DFT results

Crystal, Symmetry, System, Theory, Electron affinity (EA) [eV]
LaMnTeO6, C2/c, "(001) surface, ending in half a plane of La over O, from the bulk band edges", HSE06, 1.2
tetragonal strontium tin oxide, I4/mcm, "(1 1 0) surface plane, terminated by O over Sn₂O₂, from the bulk band edges", r2SCAN, 3.6
AgO₄SrV, P2₁/m, "(0 1 0) surface plane, terminated by O over SrAgVO₂, from the bulk band edges", r2SCAN, 3.6
ZnNi9O10, P-1, "(110) surface, ending in Ni5O5 over ZnNi4O5, from the bulk band edges", r2SCAN+U, 2.0